GaAl7N8 (Cm), Ag on Ga's site, an ordered alloy
functional: r2SCAN with HSE06 band edges + a polaron self-interaction correction
remark: such peaks were too low in GaN
emission peak energy for radiative electron capture in charge state -1: 1.70 eV

clean GaN(10-10), surface Ga atom (bonded to 3 N, and to N of the adsorbate; level with the adsorbate-free surface's top heavy atom) beside intact adsorbed SiH3(NiPr2), at a coverage of 1.01/nm²
functional: HSE06 ΔSCF on r2SCAN+rVV10 geometries
remark: its lab check passed, but had no case like this; at best metastable, as a reacted form is lower
Ga 2p3/2 relative binding energy (substrate line set to zero): 0.48 eV

perovskite SrTiO3 with 4 Pb for Sr in 8 formula units, one quasi-random cell, stress-free, space group P42mc
functional: r2SCAN+rVV10
remark: not checked against measurements
O contribution to the valence band maximum: 0.65
Pb contribution to the valence band maximum: 0.32
Ti contribution to the conduction band minimum: 0.96

Ta in place of one Ti atom 4.7 Å below the Si-terminated C54-TiSi2(111) surface, axes a < b < c
functional: rev-vdW-DF2
remark: the clean surface is partly reconstructed
Ta–Ti NN distance: 3.17 Å

interstitial H in amorphous In2O3 (in cells of 150 atoms), sample #4, 150 atoms
functional: DD-PBE0 + transition-state theory with r2SCAN prefactors
remark: a learned potential made the glass; the activation energy is too high, to judge by measurements on In-Ga-Zn oxides
lg(D / cm² s⁻¹) at 100 °C for q = +1: -17.7
lg(D / cm² s⁻¹) at 200 °C for q = +1: -14.2
lg(D / cm² s⁻¹) at 300 °C for q = +1: -12.0
lg(D / cm² s⁻¹) at 400 °C for q = +1: -10.5

free-standing HfO2 slab (parent phase: tetragonal P42/nmc, orientation: (101), cation layers: 6), Miller indices referred to a 3.6 × 3.6 × 5.2 Å cell, clean surfaces, 2 In substituting for Hf and 1 O vacancy per 45 Å² cell, dopants in the central layers
functional: r2SCAN+rVV10
remark: not checked against measurements; the doped film is only metastable; the k-mesh can miss a band edge
electron affinity Eea of the termination with the higher vacuum energy: 3.09 eV
calculated VBM–CBM gap (counting any surface states): 4.07 eV

CH2NH(ads) → CH2(ads) + NH(ads) on η2-phase CuAl(001), Al/Cu-terminated, Miller indices referred to axes b < c < a
functional: harmonic transition-state theory on RPBE//rev-vdW-DF2
200 °C forward rate constant, log10(k/s⁻¹): -2.6
300 °C forward rate constant, log10(k/s⁻¹): 0.4
400 °C forward rate constant, log10(k/s⁻¹): 2.5
log10 kb (s⁻¹ per site, unit coverages) at 300 °C: -0.7
reactive sticking coefficient at 300 °C (log10): -4.9

R3m InGaZnO4 with Br substituted for 1.56% of the O atoms (7.7×10²⁰ cm⁻³), Ga and Zn in different layers, q = 0 dopant with periodic images, nearest neighbors 1 Ga and 3 Zn, r2SCAN lattice of the undoped host, no SOC
functional: DFT-r2SCAN
remark: the same calculation in HSE06 missed its lab check
Fermi energy referenced to the VBM: 2.826 eV
blue shift of the absorption edge: 1.086 eV
electron effective mass from the plasma frequency: 0.385 m_e
unscreened plasma energy ħω_p: 1.66 eV

wurtzite aluminum nitride, scandium-hydrogen pair (Sc_Al–H_i), net magnetization 1 μB (q = 0), 0 μB (q = -1)
functional: HISS
remark: one charge is never the lowest (negative U); such barriers missed their lab check, and real ones can be far lower
classical activation energy for electron capture at charge 0, from the CC diagram: 1.20 eV
Marcus barrier for electron capture in charge state 0: 1.51 eV
classical barrier for hole capture at charge state -1 (configuration-coordinate diagram): 0.59 eV
Marcus barrier for hole capture in charge state -1: 0.22 eV

regular Si atom (as a self-trapping site) near the interface of amorphous HfO2 on amorphous SiO2, 2.9 Å deep in the a-SiO2 layer measured from interface 1, bonded to 4 O
functional: DFT-HSE06
remark: one site in one model; one charge is only metastable; this method missed its lab check
Et − Ev (0/-1), a-HfO2: 6.28 eV
conduction band minimum of amorphous HfO2 minus the (0/-1) charge transition level: -0.73 eV
Et − Ev (0/-1), a-SiO2: 7.08 eV
conduction band minimum of amorphous SiO2 minus the (0/-1) charge transition level: 0.39 eV

aqueous cleavage of the Si-O bond of Si(C(CH3)3)(OH)2-OSiH3 (a cluster model of a low-k film or a silane's monolayer) by water, pure water, 3 explicit water molecules added, via the associative pathway
functional: PBE0-D3(BJ)/SMD//B3LYP-D4
remark: this method missed its lab check
reactant-complex free energy at 25 °C, referenced to the free reactants: 6.6 kJ/mol
Gibbs energy of the addition intermediate at 25 °C measured from the isolated reactants: 115.3 kJ/mol
Gibbs free energy change from the separated reactants to the product complex at 25 °C: 21.6 kJ/mol

amorphous SiO2 slab bearing 4.1 OH per square nanometer of surface, band of the antisymmetric Si-O stretch of OH bonded to Si (mixed with the bend of OH bonded to Si; one mode per cell) at the reacting site after the step O-H* + SiMe3Cl → O-SiMe3* + HCl, computational cell 1.5 nm² in area
functional: DFT-PBEsol
remark: such values missed their lab check in r2SCAN+rVV10; one small patch, and a learned potential made the glass; the product may have lower forms
ω_harm: 1033 cm^-1